crystal	space group	case	functional	remark	result
vapor-phase elimination of atomic Br from SeBr2 to give SeBr	-	-	B2GP-PLYP-D3(BJ)//ωB97X-D3(BJ)	not checked against measurements	bond dissociation energy at 0 K 1.95 eV
amorphous In-Ga-Zn-O (In:Ga:Zn = 2:1:1)	-	O atom (bonded to 4 In; 3.58 Å from the defect) at an O vacancy (charge +2; the missing O was bonded to 1 In and 2 Ga; nearest metals In at 2.1 Å, Ga at 2.6 Å, Ga at 2.7 Å, Zn at 3.2 Å and In at 3.3 Å)	r²SCAN	not checked against measurements; a learned potential made the glass; without the cell's charged background, about 0.2 eV higher per unit of positive charge; with the core hole its sign may differ	O 1s BE shift (initial state only) vs. mean O BE of the defect-free film 0.08 eV; O 1s binding energy shift in the initial-state approximation, relative to the same atom without the defect 0.00 eV
N at the Se position paired with a vacancy of Se across the layer in a free-standing 2H-WSe2 monolayer	-	-	dielectric-dependent range-separated hybrid r²SCAN	such values missed their lab check	transition level ε(+/0) measured from the VBM 0.90 eV; transition level ε(+/0) measured down from the CBM 1.68 eV; charge-state transition energy E(+1/0) on the absolute vacuum scale -4.87 eV; transition level ε(0/−) measured from the VBM 1.82 eV; transition level ε(0/−) measured down from the CBM 0.75 eV; charge-state transition energy E(0/-1) on the absolute vacuum scale -3.94 eV
CH4(a) → CH3(a) + H(a) on CoSi(100)-Co/Si	-	-	rev-vdW-DF2	this method missed its lab check	activation barrier relative to the adsorbed reactant 0.68 eV; ETS − E(gas-phase reactant) 0.46 eV
cleavage of oxygen from surface-bound MoO2I, with MoOI and O both staying adsorbed, on tetragonal MoSi2(112) terminated by silicon	-	-	harmonic transition-state theory on optB88-vdW//rev-vdW-DF2	the same calculation in rev-vdW-DF2 missed its lab check on barriers; the surface itself rearranges; only an estimate, as no saddle converged	log10(k1/s⁻¹), forward step, T = 200 °C 6.1; log10(k1/s⁻¹), forward step, T = 300 °C 7.3; log10(k1/s⁻¹), forward step, T = 400 °C 8.1
rearranged form of amorphous HfO2 with F, after replacing 0.8 O per nm² by 2 F each	-	reaction O(surface) + 2 HF(g) → 2 F(surface) + H2O(g), 1.20 nm² cell	HSE06//r²SCAN+rVV10	not checked against measurements; one patch of a glass that a learned potential made	mean energy change of the reaction on going from zero to this coverage -1.18 eV
gas-phase dissociative ionization e⁻ + Si(SiMe3)F3 → Si(SiMe3)F2 + F⁺ + 2 e⁻	-	-	PBE0-D3(BJ)//ωB97X-D3(BJ)	not checked against measurements	thermodynamic energy threshold E_thr at 0 K 24.01 eV
amorphous In-Ga-Zn-O (In:Ga:Zn = 3:1:2)	-	O atom (bonded to 1 In and 2 Zn; 3.09 Å from the defect) at an O vacancy holding two H (charge +2; as one H on metal and a hydroxyl; the missing O was bonded to 2 In and 1 Ga; nearest metals In at 2.1 Å, In at 2.4 Å, Ga at 2.4 Å, Ga at 3.2 Å and Zn at 3.5 Å)	LAK on r²SCAN geometries	such values missed their lab check; a learned potential made the glass	C_Q(¹⁷O) 2.77 MHz
Al_3 on Si(100)-(2×1) fully terminated by H at one H per dimer atom	-	lowest-energy motif found, surface reactions not excluded	rev-vdW-DF2	the same calculation in r2SCAN+rVV10 missed its lab check; it reacts with the surface, and a lower structure may well be missing	average adatom–adatom binding energy per atom of the cluster, isolated-adatom reference (positive = attractive) 1.08 eV; formation energy per atom relative to the bulk metal 1.06 eV; cluster binding energy per atom with respect to atoms in vacuum (> 0 if bound) 2.28 eV
β-Si3N4	P63/m	interstitial H next to interstitial O, charge 0, spin 1/2, about C1 symmetry, nucleus: Si with 4 N at 1.72 to 1.74 Å, 3.04 Å from the atom with the most spin	PBEsol on HSE06 geometries	this charge is never the stable one; the isotropic part lacks core polarization	²⁹Si isotropic hyperfine coupling constant 2.54 MHz; ²⁹Si dipolar hyperfine coupling T (A∥ = a_iso + 2T) -0.41 MHz
t-Hf0.5Zr0.5O2:Ba (P42/nmc) with 6.25% Ba on the cation sublattice and 3.12% charge-compensating V_O on the O sublattice	-	coherent with the (111) plane of the polar phase at +2% biaxial strain, in its own most stable orientation, one SQS supercell (Hf15Zr15Ba2O62)	r²SCAN+rVV10	the tetragonal cell is distorted, and is tetragonal only on average	average volume per cation 34.94 Å^3; σ∥ (mean in-plane stress, tensile positive) 5.0 GPa
wurtzite GaN with Li on 12.5% of the cation sites and Ta on 12.5% of the cation sites	-	stress-free, one quasi-random Ga36Li6Ta6N48 cell	HSE06	the same calculation in r2SCAN+rVV10 missed its lab check	ordinary component of the high-frequency dielectric tensor, E ⊥ c 5.48; high-frequency dielectric constant parallel to the c axis 5.75
surface reaction CoCl(ads) + H(ads) → Co(ads) + HCl(ads) on Co/Si-terminated CoSi2(110)	-	-	rev-vdW-DF2	-	Co-Cl bond length in the transition state (breaking bond) 3.96 Å; length of the forming Cl-H bond in the transition state 1.55 Å; abs(ν_imag) at the TS, rigid slab 391 cm^-1; total net Bader charge of the adsorbed species in the TS geometry -0.56 e; ZPE(TS) − ZPE(reactant state) -0.08 eV
an O vacancy near the interface of Al2O3 on Si(001)	-	4.3 Å into the amorphous Al2O3 from interface 1, the upper (001) face of Si against Al2O3, at a site bonded to 3 Al, Fermi level at the VBM of Si, against O2 molecules	HISS	one site in one model; includes a wider rearrangement of the stack; an unsure charge correction; not checked against measurements	formation energy, charge state +1 5.67 eV
hydroxylated MgO(111), with 13.1 bridging OH per nm²	-	band of the O-H stretch of hydrogen-bonded OH bonded to three Mg (2 modes per cell) at the reacting site after the step O-H* + MoO2Cl2 → O-MoO2Cl* + HCl, 0.9 nm² cell	r²SCAN+rVV10	such values missed their lab check in r2SCAN+rVV10; the product may have lower forms; rough for a hydrogen-bonded group	Morse estimate of the anharmonic vibrational wave number 3566 cm^-1
amorphous In-Ga-Zn-O (In:Ga:Zn = 1:3:2)	-	O atom (neighbours Zn at 1.93 Å (which has 4 O), In at 2.10 Å (5 O), In at 2.20 Å (6 O); 2.71 Å from the defect) at an O vacancy (charge +1; the missing O was bonded to 1 In, 1 Ga and 1 Zn; nearest metals In at 2.3 Å, Zn at 2.3 Å, Ga at 2.6 Å, Zn at 3.2 Å and Ga at 3.6 Å)	HSE06 on r²SCAN geometries	not checked against measurements; a learned potential made the glass; it may ionize in a larger cell; this form is never the stable one in HSE06	isotropic component of the ¹⁷O hyperfine tensor -64.5 MHz; smallest-magnitude ¹⁷O A-tensor principal component -52.9 MHz; intermediate-magnitude ¹⁷O A-tensor principal component -53.2 MHz; ¹⁷O hyperfine principal value (largest in magnitude) -87.3 MHz